At the r2SCAN level, an O atom (bonded to 2 Ga and 1 Zn; 2.78 Å from the defect) at interstitial H (charge +1; as a hydroxyl; nearest metals Ga at 2.4 Å, Zn at 2.4 Å, Ga at 2.7 Å, Ga at 2.7 Å and Zn at 2.9 Å) in amorphous Ga-Zn-O with Ga:Zn = 1:1 (remark: such values missed their lab check; a learned potential made the glass; includes a lasting rearrangement of the glass) shows a C_Q (e²qQ/h) of ¹⁷O of 5.87 MHz and a quadrupole asymmetry parameter η of 0.43.
At the HSE06 (partly with r²SCAN force constants) + T-matrix level, aluminum in an interstitial position in rock salt MgO (charge state +1) (remark: not checked against measurements; the defect's scattering is probably a little low; a charged defect's resonance can depend on the cell's size) shows a frequency of the lowest phonon-scattering resonance, sharp or broad, determined from scattering phase shifts of 3.8 THz.
At the rev-vdW-DF2 level, the reaction Zr(C2H5)Cp2Cl* → ZrCp2Cl* + C2H5* on Al-terminated D023-ZrAl3(110) (remark: this method missed its lab check) shows an Ea from the adsorbed reactant of 0.30 eV.
According to r2SCAN, an O atom (bonded to 3 In and 1 Zn; 3.69 Å from the defect) at interstitial H (charge -1; as H on metal; nearest metals In at 1.8 Å, In at 2.1 Å, In at 2.4 Å, Zn at 3.0 Å and Zn at 3.1 Å) in amorphous In-Zn-O with In:Zn = 2:1 (remark: such values missed their lab check; a learned potential made the glass; usually not the lowest form at this charge) has a C_Q (e²qQ/h) of ¹⁷O of 4.07 MHz and a quadrupole asymmetry parameter η of 0.42.